DFT results

- K7LiCa8Bi8Cl48 (P1): HSEsol E_f -1.82 eV/atom
- ScRuSn (No. 139), (100) surface plane: learned potential, on a structure that it relaxed and DFT didn't MLIP adsorption energy of CO at the MLIP-relaxed geometry, without DFT relaxation -2.59 eV
- Y2NiSi (No. 11): r2SCAN meta-GGA ρ 5.12 g cm⁻³, energy relative to competing phases 33 meV atom⁻¹, cohesive energy (E_coh) 5.06 eV/atom, density of states at the Fermi energy 0.34 per eV per atom
- ordered Sc0.25In0.75N (No. 8): r2SCAN+rVV10 ρ 6.10 g cm⁻³, energy relative to competing phases 88 meV atom⁻¹, cohesive energy (E_coh) 4.51 eV/atom